{"formula": "thermal ALD of Co on Co(0001) from CoCp(CO)2 and NH₃", "case": "doses: 10 Pa for 2 s then 100 Pa for 10 s, with 5 s purges", "xc": "a mean-field microkinetic model on r2SCAN+rVV10//rev-vdW-DF2 (worse than guessing on published processes)", "remark": "this model missed its lab check; the model has no sink for the precursor's carbon, so any that stays limits growth; saturation is unsure, as dense layers rebuild the surface; no growth of Co, with solid C favoured; that may be false, as this functional puts deposition too far uphill; a gap in growth may be false, as a full layer can jam in the model", "net areal density of Co atoms added per cycle at 300 °C [atoms/nm²]": 0.0065}
{"formula": "three-step thermal ALD of CoSi₂ with Co(CO)₃(NO), SiHCl₃ and H₂ pulses, in that order, on Si-terminated CoSi₂(111)", "case": "doses: 10 Pa for 2 s then 100 Pa for 10 s then 100 Pa for 10 s, with 5 s purges", "xc": "a mean-field microkinetic model on rev-vdW-DF2 (worse than guessing on published processes)", "remark": "this model missed its lab check; the model has no sink for the precursor's carbon, so any that stays limits growth; some by-products' volatility is assumed; saturation is unsure, as dense layers rebuild the surface; no growth of CoSi2, with solid SiO2 favoured; that may be false, as this functional puts deposition too far uphill; not yet steady", "net areal density of Co atoms added per cycle at 200 °C [atoms/nm²]": 0.0061, "net areal density of Si atoms added per cycle at 200 °C [atoms/nm²]": 0.015}